Relaxed structures from a DFT study of interstitial H in a stack of monoclinic HfO2(010) between Mo(110) electrodes

They can include metastable forms and reference structures, such as a clean host or a free molecule. Learned potentials proposed many of the starting structures, and made any amorphous part.

A periodic cell (HHf56Mo75O112), relaxed in r2SCAN:
244
Lattice="10.59 0 0 -1.6816 10.0883 0 0.6864 0.2743 29.7696" pbc="T T T"
Mo 1.231 3.596 0.021
Mo 6.811 7.622 0.012
Mo 9.138 2.903 0.055
Mo 1.405 6.318 0.105
Mo 1.701 8.903 0.053
Mo 9.005 0.209 0.159
Mo 6.678 5.014 0.159
Mo 4.962 0.586 2.13
Mo 2.739 5.294 2.144
Mo 3.027 7.986 2.145
Mo 7.612 1.234 2.166
Mo -0.199 1.92 2.231
Mo 2.467 2.603 2.187
Mo 5.169 3.266 2.154
Mo 7.92 3.958 2.176
Mo -0.025 4.602 2.196
Mo 5.403 5.94 2.178
Mo 8.162 6.678 2.196
Mo 0.264 7.266 2.188
Mo 5.705 8.649 2.163
Mo 8.444 9.338 2.195
Mo 0.55 9.995 2.168
Mo 8.863 0.237 4.408
Mo 0.992 0.919 4.378
Mo 3.706 1.59 4.365
Mo 6.419 2.268 4.37
Mo 9.111 2.93 4.405
Mo 1.256 3.608 4.38
Mo 3.96 4.282 4.374
Mo 6.662 4.957 4.401
Mo 9.38 5.61 4.406
Mo 1.504 6.276 4.376
Mo 4.219 6.965 4.385
Mo 6.934 7.634 4.374
Mo -0.948 8.318 4.412
Mo 1.775 8.982 4.35
Mo 4.471 9.653 4.395
Mo 4.957 0.564 6.564
Mo 7.643 1.243 6.592
Mo 10.357 1.913 6.615
Mo 2.529 2.611 6.573
Mo 5.187 3.258 6.602
Mo 7.899 3.941 6.624
Mo 0.023 4.621 6.61
Mo 2.727 5.28 6.586
Mo 5.47 5.972 6.621
Mo 0.284 7.309 6.562
Mo 2.976 7.942 6.551
Mo 5.688 8.644 6.639
Mo 8.399 9.312 6.612
Mo 0.544 10.018 6.564
Mo 8.143 6.623 6.659
Mo 1.698 9.059 8.554
Mo 1.069 0.937 8.663
Mo 6.35 2.223 8.699
Mo 9.163 2.861 8.722
Mo 9.542 5.603 8.734
Mo 4.055 7.015 8.695
Mo 8.779 0.204 8.797
Mo 1.405 3.541 8.764
Mo 3.945 4.33 8.824
Mo 6.526 4.977 8.82
Mo -0.963 8.333 8.796
Mo 4.534 9.656 8.811
Mo 3.796 1.636 8.902
Mo 1.433 6.221 8.898
Mo 7.088 7.622 8.88
O 0.511 9.111 10.319
O 6.791 3.446 10.405
O 9.429 4.212 10.37
O 9.055 1.492 10.55
O 3.848 8.45 10.468
O 6.948 6.17 10.572
O 3.558 1.38 10.906
O 1.481 6.523 10.963
Hf 5.312 7.249 11.244
Hf 0.071 2.644 11.263
Hf 5.204 2.522 11.43
Hf -0.315 7.442 11.389
Hf 2.29 9.567 11.491
Hf 2.662 4.976 11.574
Hf 7.939 4.675 11.74
Hf 7.474 9.926 11.767
O 5.598 0.716 12.248
O 0.334 0.833 12.268
O 4.426 5.861 12.342
O 9.645 5.85 12.434
O 1.356 3.553 12.65
O 6.047 8.54 12.671
O 3.977 3.479 12.845
O 0.741 8.543 12.814
O 8.672 8.482 12.801
O 9.283 3.393 12.87
O 6.605 3.459 12.891
O 3.312 8.481 13.036
O 8.173 0.836 13.25
O 7.088 5.929 13.189
O 3.027 0.797 13.399
O 1.942 5.832 13.402
Hf 0.12 4.884 13.89
Hf 5.395 4.871 13.912
Hf -0.589 9.849 13.878
Hf 4.712 9.831 13.863
H 3.578 0.477 14.13
Hf 8.035 2.572 14.34
Hf 2.716 2.728 14.331
Hf 7.284 7.623 14.31
Hf 1.995 7.617 14.354
O 6.277 1.516 14.938
O 0.997 1.583 14.872
O 0.116 6.635 14.941
O 5.438 6.641 14.942
O 8.692 9.027 15.326
O 4.139 4.003 15.376
O 9.459 3.983 15.365
O 6.064 9.008 15.409
O 1.499 4 15.464
O 6.79 3.991 15.469
O 0.74 9.052 15.45
O 3.404 9.069 15.451
O 3.629 1.58 15.827
O 8.104 6.589 15.834
O 8.943 1.555 15.861
O 2.806 6.622 15.933
Hf 0.114 2.586 16.472
Hf 5.405 2.581 16.479
Hf -0.707 7.638 16.494
Hf 4.588 7.642 16.507
Hf 8.119 4.836 16.92
Hf 2.013 9.896 16.943
Hf 7.3 9.89 16.914
Hf 2.825 4.86 16.961
O 10.76 0.828 17.518
O 9.894 5.882 17.547
O 5.437 0.864 17.576
O 4.606 5.877 17.563
O 6.704 3.448 17.961
O 9.355 3.448 18.02
O 1.407 3.459 17.956
O 4.059 3.458 18.047
O 0.584 8.503 17.957
O 5.869 8.511 17.95
O 8.513 8.496 18.016
O 3.226 8.513 18.08
O 8.095 0.831 18.437
O 7.246 5.884 18.438
O 2.804 0.845 18.454
O 1.961 5.884 18.48
Hf 5.488 4.843 19.089
Hf 0.185 4.852 19.081
Hf -0.646 9.896 19.073
Hf 4.645 9.893 19.095
Hf 2.771 2.595 19.525
Hf 8.073 2.589 19.506
Hf 1.93 7.641 19.538
Hf 7.222 7.63 19.51
O 1.005 1.563 20.121
O 0.154 6.613 20.134
O 5.453 6.603 20.146
O 6.311 1.553 20.159
O 9.488 3.985 20.524
O 8.645 9.018 20.515
O 1.554 3.991 20.634
O 4.202 3.985 20.568
O 6.849 3.984 20.628
O 0.701 9.034 20.634
O 3.356 9.029 20.574
O 5.997 9.016 20.639
O 8.964 1.551 21.01
O 8.094 6.595 21.034
O 3.647 1.57 21.06
O 2.801 6.603 21.071
Hf 0.138 2.606 21.664
Hf 5.435 2.599 21.68
Hf -0.735 7.643 21.668
Hf 4.572 7.621 21.698
Hf 8.135 4.844 22.106
Hf 2.859 4.852 22.133
Hf 1.993 9.89 22.111
Hf 7.282 9.892 22.084
O 5.446 0.847 22.74
O 10.756 0.823 22.681
O 4.639 5.864 22.747
O 9.916 5.865 22.693
O 6.744 3.449 23.137
O 9.378 3.427 23.14
O 1.462 3.479 23.136
O 0.54 8.521 23.144
O 3.186 8.5 23.242
O 5.825 8.495 23.176
O 8.474 8.482 23.173
O 4.105 3.463 23.265
O 8.091 0.798 23.613
O 2.874 0.795 23.692
O 2.015 5.896 23.694
O 7.283 5.88 23.68
Hf 0.204 4.881 24.24
Hf 5.529 4.831 24.31
Hf -0.714 9.909 24.252
Hf 4.584 9.905 24.274
Hf 2.844 2.573 24.697
Hf 8.162 2.56 24.667
Hf 1.844 7.667 24.718
Hf 7.176 7.663 24.695
O 1.069 1.611 25.169
O 0.082 6.652 25.243
O 6.408 1.507 25.366
O 5.399 6.598 25.357
O 9.514 4.01 25.573
O 8.513 9.075 25.643
O 6.926 3.894 25.792
O 4.3 4.037 25.837
O 3.221 9.071 25.775
O 1.611 3.943 25.899
O 0.553 8.991 25.87
O 5.866 8.993 25.89
O 9.242 1.496 26.089
O 3.873 1.678 26.244
O 2.682 6.662 26.335
O 7.984 6.693 26.311
Hf 4.437 7.674 26.813
Hf 0.339 2.568 26.899
Hf 9.728 7.693 26.875
Hf 5.683 2.559 27.006
Hf 8.282 4.84 27.169
Hf 2.958 4.86 27.206
Hf 1.562 10.141 27.238
Hf 6.998 10.06 27.22
O 1.507 1.033 27.602
O 10.04 5.831 27.621
O 7.219 1.334 27.913
O 9.333 3.268 27.923
O 4.537 5.999 28.052
O 6.631 4.108 28.301
O 8.525 9.064 28.3
O 4.969 0.362 28.372
Mo 1.717 1.288 29.634
Mo 10.077 6.021 29.613
Mo 5.049 9.993 29.551
Mo 4.593 4.484 29.65
Mo 4.998 7.295 29.71
Mo -0.272 8.577 29.695
Mo 4.349 1.885 29.763
Mo 7.189 2.494 29.754

A periodic cell (HHf56Mo75O112), relaxed in r2SCAN:
244
Lattice="10.59 0 0 -1.6816 10.0883 0 0.6864 0.2743 29.7696" pbc="T T T"
Mo 3.661 1.603 0.003
Mo 1.232 3.589 0.028
Mo 6.804 7.617 0.02
Mo 9.132 2.893 0.062
Mo 1.393 6.311 0.115
Mo 1.685 8.896 0.07
Mo 8.996 0.204 0.168
Mo 6.677 5.003 0.162
Mo 4.948 0.583 2.139
Mo 7.602 1.233 2.171
Mo -0.21 1.916 2.238
Mo 2.452 2.593 2.196
Mo 5.155 3.262 2.153
Mo 7.907 3.958 2.184
Mo -0.038 4.599 2.204
Mo 2.726 5.291 2.151
Mo 5.39 5.937 2.182
Mo 8.149 6.678 2.206
Mo 0.245 7.26 2.202
Mo 3.01 7.982 2.157
Mo 5.692 8.646 2.17
Mo 8.435 9.339 2.205
Mo 0.536 9.99 2.181
Mo 8.852 0.233 4.41
Mo 0.981 0.91 4.401
Mo 3.691 1.591 4.377
Mo 6.404 2.266 4.374
Mo 9.109 2.928 4.412
Mo 1.238 3.604 4.392
Mo 3.939 4.279 4.376
Mo 6.65 4.959 4.397
Mo 9.369 5.613 4.429
Mo 1.484 6.278 4.383
Mo 4.206 6.968 4.386
Mo 6.924 7.636 4.384
Mo -0.961 8.316 4.436
Mo 1.754 8.979 4.366
Mo 4.456 9.656 4.399
Mo 4.919 0.551 6.585
Mo 7.643 1.261 6.578
Mo 10.334 1.914 6.618
Mo 2.491 2.604 6.581
Mo 5.188 3.284 6.587
Mo 7.892 3.955 6.633
Mo 0.006 4.619 6.617
Mo 2.703 5.287 6.578
Mo 5.443 5.982 6.614
Mo 0.275 7.316 6.607
Mo 2.943 7.955 6.553
Mo 5.673 8.651 6.639
Mo 8.393 9.322 6.646
Mo 0.532 10.02 6.629
Mo 8.098 6.614 6.681
Mo 6.37 2.257 8.649
Mo 9.169 2.855 8.747
Mo 1.363 3.507 8.748
Mo 4.017 7.048 8.665
Mo 1.739 8.938 8.738
Mo 8.771 0.194 8.793
Mo 1.148 0.857 8.771
Mo 3.816 1.698 8.845
Mo 3.914 4.337 8.799
Mo 9.486 5.602 8.753
Mo -0.996 8.277 8.785
Mo 4.516 9.709 8.771
Mo 6.42 5.048 8.903
Mo 1.416 6.197 8.926
Mo 6.995 7.638 8.939
O 6.856 3.507 10.342
O 3.439 8.604 10.255
O 0.236 9.309 10.254
O 9.437 4.225 10.371
O 9.035 1.482 10.507
O 6.698 6.292 10.679
O 3.699 1.378 10.807
O 1.474 6.454 10.974
Hf 0.007 2.664 11.319
Hf 4.95 7.466 11.333
Hf 5.296 2.569 11.378
Hf -0.246 7.472 11.379
Hf 2.68 4.913 11.608
Hf 7.922 4.821 11.705
Hf 7.429 9.927 11.794
Hf 2.261 9.849 11.969
O 5.786 0.742 12.112
O 0.187 0.883 12.313
O 4.474 5.787 12.279
O 9.672 5.906 12.405
O 1.335 3.577 12.624
O 6.082 8.533 12.666
O 3.999 3.429 12.81
O 6.633 3.498 12.833
O 0.818 8.528 12.832
O 8.705 8.509 12.772
O 9.279 3.452 12.857
O 3.523 8.233 12.85
O 2.676 0.962 13.138
O 8.166 0.851 13.266
O 7.177 5.893 13.29
O 1.989 5.824 13.397
H 2.767 10.123 13.777
Hf 0.148 4.895 13.89
Hf 5.415 4.861 13.906
Hf -0.565 9.897 13.857
Hf 4.669 9.854 13.89
Hf 2.735 2.602 14.304
Hf 8.047 2.596 14.327
Hf 7.307 7.637 14.304
Hf 2.071 7.611 14.35
O 6.284 1.544 14.924
O 0.975 1.561 14.922
O 0.177 6.64 14.932
O 5.451 6.636 14.918
O 8.703 9.028 15.332
O 1.514 3.972 15.434
O 4.172 3.98 15.359
O 9.476 3.996 15.357
O 0.77 9.043 15.43
O 6.072 9.009 15.41
O 6.809 3.991 15.463
O 3.454 8.951 15.468
O 3.647 1.554 15.817
O 8.126 6.603 15.845
O 8.935 1.571 15.864
O 2.828 6.578 15.925
Hf 0.119 2.595 16.47
Hf 5.417 2.582 16.47
Hf -0.681 7.644 16.471
Hf 4.635 7.599 16.513
Hf 2.838 4.82 16.928
Hf 8.136 4.845 16.91
Hf 2.036 9.879 16.904
Hf 7.318 9.892 16.897
O 5.464 0.839 17.545
O 10.761 0.834 17.528
O 9.92 5.88 17.534
O 4.629 5.833 17.553
O 0.606 8.492 17.945
O 1.42 3.446 17.95
O 4.072 3.429 18.045
O 6.719 3.442 17.958
O 9.363 3.456 18.023
O 5.897 8.498 17.954
O 8.537 8.495 18.017
O 3.252 8.494 18.079
O 2.824 0.826 18.438
O 8.106 0.823 18.436
O 7.263 5.877 18.44
O 1.984 5.864 18.47
Hf 0.203 4.85 19.066
Hf 5.502 4.828 19.084
Hf -0.629 9.886 19.054
Hf 4.658 9.883 19.076
Hf 2.786 2.575 19.511
Hf 8.086 2.581 19.491
Hf 1.95 7.626 19.516
Hf 7.241 7.628 19.498
O 1.023 1.548 20.118
O 6.317 1.545 20.147
O 0.17 6.603 20.127
O 5.467 6.593 20.141
O 9.506 3.978 20.523
O 8.662 9.013 20.516
O 1.57 3.978 20.632
O 4.216 3.973 20.567
O 6.866 3.971 20.628
O 0.719 9.02 20.63
O 3.372 9.02 20.573
O 6.012 9.007 20.638
O 8.977 1.546 21.009
O 8.111 6.589 21.032
O 3.662 1.558 21.058
O 2.816 6.594 21.067
Hf 0.154 2.598 21.649
Hf 5.45 2.586 21.668
Hf -0.717 7.635 21.654
Hf 4.588 7.613 21.683
Hf 2.873 4.842 22.121
Hf 8.153 4.835 22.093
Hf 2.007 9.876 22.098
Hf 7.298 9.884 22.072
O 5.461 0.837 22.737
O 10.77 0.817 22.68
O 4.653 5.855 22.743
O 9.933 5.859 22.69
O 6.759 3.438 23.135
O 9.395 3.422 23.14
O 1.476 3.469 23.136
O 0.553 8.511 23.144
O 3.199 8.491 23.243
O 5.837 8.485 23.176
O 8.488 8.475 23.173
O 4.119 3.453 23.264
O 8.105 0.786 23.613
O 2.887 0.784 23.691
O 2.027 5.885 23.695
O 7.297 5.87 23.677
Hf 0.216 4.873 24.229
Hf -0.704 9.898 24.241
Hf 5.541 4.824 24.295
Hf 4.595 9.894 24.264
Hf 2.852 2.561 24.685
Hf 8.174 2.552 24.652
Hf 1.854 7.659 24.71
Hf 7.189 7.655 24.684
O 1.079 1.599 25.17
O 0.092 6.642 25.247
O 6.418 1.498 25.364
O 5.41 6.588 25.355
O 9.531 3.998 25.574
O 8.525 9.065 25.645
O 6.94 3.885 25.786
O 4.317 4.03 25.839
O 3.234 9.058 25.777
O 1.624 3.93 25.903
O 0.564 8.982 25.874
O 5.878 8.983 25.892
O 9.248 1.488 26.093
O 3.883 1.672 26.248
O 2.691 6.652 26.338
O 7.993 6.683 26.311
Hf 4.452 7.659 26.803
Hf 0.346 2.56 26.892
Hf 9.736 7.684 26.867
Hf 5.696 2.559 26.988
Hf 8.295 4.828 27.159
Hf 2.971 4.852 27.198
Hf 1.567 10.139 27.235
Hf 7.002 10.053 27.216
O 1.511 1.026 27.609
O 10.045 5.825 27.63
O 7.211 1.315 27.917
O 9.345 3.257 27.928
O 4.544 5.989 28.058
O 6.652 4.095 28.295
O 8.521 9.057 28.308
O 4.96 0.336 28.392
Mo 1.71 1.283 29.64
Mo 10.066 6.014 29.619
Mo 5.043 9.982 29.56
Mo 4.575 4.479 29.665
Mo 4.989 7.291 29.714
Mo -0.28 8.572 29.701
Mo 7.179 2.489 29.753

A periodic cell (HHf56Mo75O112), relaxed in r2SCAN:
244
Lattice="10.59 0 0 -1.6816 10.0883 0 0.6864 0.2743 29.7696" pbc="T T T"
Mo 1.264 3.595 0.022
Mo 6.841 7.617 0.009
Mo 1.728 8.897 0.047
Mo 9.032 0.202 0.15
Mo 9.172 2.899 0.056
Mo 1.438 6.306 0.095
Mo 6.705 5.007 0.162
Mo 4.996 0.577 2.123
Mo 5.205 3.254 2.147
Mo 2.774 5.288 2.135
Mo 3.056 7.98 2.14
Mo 7.647 1.228 2.152
Mo -0.164 1.912 2.225
Mo 2.503 2.595 2.18
Mo 7.956 3.954 2.169
Mo 0.014 4.597 2.193
Mo 5.433 5.932 2.174
Mo 8.197 6.672 2.188
Mo 0.297 7.26 2.179
Mo 5.74 8.642 2.154
Mo 8.48 9.336 2.189
Mo 0.586 9.992 2.165
Mo 1.809 8.969 4.347
Mo 8.901 0.226 4.401
Mo 1.043 0.904 4.381
Mo 3.748 1.585 4.361
Mo 6.457 2.264 4.358
Mo 9.152 2.915 4.397
Mo 1.294 3.597 4.371
Mo 3.994 4.27 4.369
Mo 6.7 4.948 4.384
Mo 9.425 5.606 4.403
Mo 1.542 6.268 4.376
Mo 4.26 6.959 4.372
Mo 6.971 7.625 4.362
Mo -0.902 8.307 4.4
Mo 4.515 9.654 4.381
Mo 4.985 0.547 6.542
Mo 3.013 7.953 6.529
Mo 7.694 1.222 6.598
Mo 10.411 1.907 6.592
Mo 2.564 2.601 6.574
Mo 5.243 3.265 6.598
Mo 7.942 3.925 6.612
Mo 0.058 4.604 6.599
Mo 2.759 5.269 6.565
Mo 5.49 5.956 6.606
Mo 8.182 6.606 6.63
Mo 0.342 7.31 6.592
Mo 5.729 8.63 6.639
Mo 8.45 9.293 6.601
Mo 0.591 10.008 6.579
Mo 8.929 0.246 8.731
Mo 1.128 0.882 8.677
Mo 6.39 2.205 8.689
Mo 9.198 2.859 8.724
Mo 1.413 3.512 8.747
Mo 9.528 5.595 8.736
Mo 4.031 6.961 8.66
Mo 1.89 9 8.701
Mo 3.86 1.618 8.816
Mo 3.954 4.304 8.849
Mo 6.57 5.029 8.82
Mo 7.079 7.579 8.838
Mo -0.901 8.28 8.766
Mo 4.548 9.661 8.818
Mo 1.438 6.169 8.897
O 6.233 9.132 10.248
O 3.482 8.516 10.318
O 0.482 9.161 10.35
O 6.829 3.505 10.35
O 9.427 4.221 10.378
O 9.002 1.509 10.543
O 6.808 6.279 10.657
O 3.651 1.454 10.855
O 1.441 6.477 10.955
Hf 5.134 7.384 11.189
Hf 0.018 2.652 11.283
Hf 5.15 2.728 11.313
Hf -0.319 7.406 11.36
Hf 2.667 4.973 11.604
Hf 7.912 4.75 11.728
Hf 2.034 9.74 11.71
Hf 7.353 9.94 11.809
H 5.469 0.827 12.329
O 0.214 0.86 12.296
O 9.623 5.868 12.443
O 4.396 5.96 12.37
O 1.313 3.585 12.619
O 3.937 3.524 12.846
O 6.551 3.499 12.834
O 0.663 8.492 12.845
O 5.941 8.52 12.775
O 8.584 8.506 12.787
O 9.236 3.413 12.867
O 3.244 8.637 13.014
O 8.008 0.877 13.203
O 2.858 0.817 13.266
O 7.116 5.895 13.279
O 1.922 5.872 13.4
Hf 0.125 4.881 13.897
Hf 5.353 4.9 13.914
Hf -0.61 9.881 13.86
Hf 4.662 9.827 13.965
Hf 2.729 2.577 14.303
Hf 7.981 2.618 14.331
Hf 7.251 7.629 14.31
Hf 1.955 7.635 14.382
O 6.203 1.546 14.911
O 0.958 1.569 14.888
O 0.111 6.625 14.966
O 5.407 6.651 14.967
O 8.652 9.032 15.33
O 1.489 3.967 15.431
O 4.135 3.987 15.377
O 9.434 3.997 15.364
O 6.006 9.042 15.426
O 6.77 3.99 15.465
O 0.702 9.041 15.468
O 3.376 9.031 15.475
O 8.901 1.56 15.822
O 3.596 1.577 15.865
O 2.778 6.608 15.935
O 8.073 6.608 15.861
Hf 0.087 2.6 16.458
Hf 5.372 2.596 16.492
Hf -0.739 7.649 16.493
Hf 4.561 7.62 16.541
Hf 2.795 4.829 16.93
Hf 8.097 4.85 16.922
Hf 1.98 9.898 16.937
Hf 7.281 9.905 16.911
O 10.727 0.842 17.518
O 5.422 0.854 17.565
O 4.578 5.858 17.569
O 9.867 5.888 17.555
O 1.382 3.456 17.945
O 6.68 3.455 17.964
O 9.33 3.451 18.018
O 0.557 8.502 17.967
O 5.852 8.509 17.96
O 8.489 8.511 18.025
O 4.034 3.449 18.053
O 3.203 8.509 18.088
O 8.072 0.839 18.434
O 7.222 5.886 18.448
O 2.783 0.84 18.462
O 1.941 5.875 18.47
Hf 5.465 4.843 19.095
Hf 0.168 4.854 19.073
Hf -0.669 9.899 19.07
Hf 4.622 9.895 19.093
Hf 2.751 2.592 19.527
Hf 8.055 2.593 19.504
Hf 1.909 7.631 19.532
Hf 7.204 7.634 19.512
O 0.984 1.565 20.121
O 0.138 6.607 20.138
O 5.433 6.605 20.149
O 6.289 1.556 20.156
O 9.472 3.986 20.524
O 8.629 9.02 20.521
O 1.538 3.99 20.635
O 4.185 3.984 20.573
O 6.833 3.984 20.633
O 0.683 9.031 20.637
O 3.338 9.029 20.577
O 5.979 9.02 20.642
O 8.947 1.553 21.011
O 8.078 6.598 21.038
O 3.631 1.57 21.063
O 2.786 6.601 21.072
Hf 0.122 2.609 21.662
Hf 5.422 2.598 21.681
Hf 4.556 7.624 21.698
Hf 9.842 7.643 21.667
Hf 8.123 4.844 22.104
Hf 2.846 4.851 22.131
Hf 1.979 9.887 22.105
Hf 7.27 9.892 22.081
O 5.435 0.846 22.739
O 10.744 0.825 22.682
O 4.627 5.865 22.75
O 9.906 5.865 22.694
O 6.734 3.449 23.14
O 9.367 3.429 23.141
O 1.451 3.479 23.137
O 0.53 8.52 23.145
O 3.176 8.5 23.244
O 5.815 8.494 23.178
O 8.464 8.484 23.177
O 4.095 3.463 23.267
O 8.082 0.798 23.613
O 2.864 0.793 23.692
O 2.006 5.894 23.697
O 7.274 5.88 23.683
Hf 0.196 4.882 24.236
Hf -0.723 9.909 24.248
Hf 5.52 4.834 24.307
Hf 4.576 9.906 24.271
Hf 2.838 2.57 24.696
Hf 8.155 2.56 24.665
Hf 1.836 7.667 24.716
Hf 7.168 7.663 24.695
O 1.063 1.611 25.167
O 0.075 6.653 25.241
O 6.403 1.507 25.365
O 5.393 6.6 25.36
O 9.512 4.008 25.575
O 8.507 9.075 25.646
O 6.924 3.892 25.797
O 4.301 4.037 25.838
O 3.214 9.074 25.777
O 1.61 3.939 25.905
O 0.548 8.992 25.871
O 5.861 8.995 25.891
O 9.241 1.497 26.086
O 3.875 1.678 26.24
O 2.68 6.663 26.333
O 7.982 6.692 26.312
Hf 4.434 7.68 26.814
Hf 0.337 2.562 26.897
Hf 9.728 7.693 26.871
Hf 5.685 2.554 27.003
Hf 8.283 4.839 27.166
Hf 2.961 4.863 27.199
Hf 1.574 10.138 27.232
Hf 7.009 10.055 27.214
O 1.521 1.037 27.599
O 10.046 5.827 27.614
O 7.23 1.332 27.907
O 9.335 3.268 27.929
O 4.54 6.003 28.051
O 6.63 4.111 28.307
O 8.544 9.062 28.296
O 4.987 0.36 28.364
Mo 5.074 9.988 29.547
Mo 1.742 1.281 29.629
Mo 4.629 4.474 29.632
Mo 10.111 6.016 29.599
Mo 7.224 2.487 29.746
Mo 5.029 7.292 29.702
Mo -0.235 8.569 29.691
Mo 4.37 1.877 29.758
